At the PBEsol level, tantalum zirconium nitride (TaZrN) in P4/nmm (cell parameters taken from TaMoN) shows an average DOS within approximately ±0.2 eV of the Fermi level of 0.661 states/eV per atom.
At the SCAN+rVV10 level, Mg2PtAg intermetallic in P4/mmm (remark: doubtful) shows an average DOS within approximately ±0.2 eV of the Fermi level of 0.310 states/eV per atom.